With LDA, we obtain for Pt$_\text{Ge}^{0}$ in PtGe$_2$ [Pnnm, #58] (cell size N$_{atoms}$ = 24) a DOS near E$_F$ (about ±0.4 eV) of 0.423 states/eV per atom.

Calculations on TiMoSe$_2$Te$_2$ [P3m1, #156] with LDA yield a DOS near E$_F$ (about ±0.4 eV) of 0.447 states/eV per atom.

With GFN1-xTB (tight binding), we obtain for Se$_\text{i}^{0}$ in 1T-PtSe$_2$ [P-3m1, #164] (27-atom supercell at +1.6% (0001) epitaxial strain) a DOS near E$_F$ (about ±0.4 eV) of 0.362 states/eV per atom.

With PBEsol, we obtain for P$_\text{O}$ (6-fold site) in Li$_3$Fe$_3$TeO$_8$ [R-3m, #166] (x_P = 6.25%) a DOS near E$_F$ (about ±0.4 eV) of 0.453 states/eV per atom, a spin polarization near the Fermi level of -76.13 %, a total magnetic moment per cell of 21.88 μB and a largest on-site spin moment of 3.684 μB.

With PBE, we obtain for Zn$_\text{Ge}$ (next to 1 Ge, 4 Si and 5 W) in W$_3$MoGe$_3$Si$_5$ [Cm, #8] (x_Zn = 11.1%) a DOS near E$_F$ (about ±0.4 eV) of 0.230 states/eV per atom.

Calculations on Se$_\text{i}^{0}$ in Hf$_3$Se$_5$Te [P3m1, #156] (cell size N$_{atoms}$ = 36) with r2SCAN+rVV10 yield a DOS near E$_F$ (about ±0.4 eV) of 0.214 states/eV per atom.

Calculations on V$_\text{Ru}^{0}$ in hcp Ru [P6$_3$/mmc, #194] (cell size N$_{atoms}$ = 36) with r2SCAN yield a DOS near E$_F$ (about ±0.4 eV) of 0.800 states/eV per atom.

Calculations on Sb$_\text{Si}$ (site 1 of 3) in TaSi$_3$C$_2$Ge$_2$ [Cm, #8] (site fraction 1/9) with LDA yield a DOS near E$_F$ (about ±0.4 eV) of 0.212 states/eV per atom.

Calculations on As$_\text{S}$ (site 1 of 3) in NbWS$_3$Te [P3m1, #156] (site fraction 1/12) with PBEsol (remark: doubtful) yield a DOS near E$_F$ (about ±0.4 eV) of 0.494 states/eV per atom.

Calculations on 1T-TaS$_2$ with r2SCAN+D3(BJ) yield a DOS near E$_F$ (about ±0.4 eV) of 0.447 states/eV per atom.

Calculations on W$_3$Mo$_5$N$_8$ [P3m1, #156] with AM05 yield a DOS near E$_F$ (about ±0.4 eV) of 0.388 states/eV per atom.

With PBE+D3(BJ), we obtain for a neutral Se vacancy in NbSSe [P-6m2] (24-atom cell) (remark: doubtful) a DOS near E$_F$ (about ±0.4 eV) of 0.556 states/eV per atom.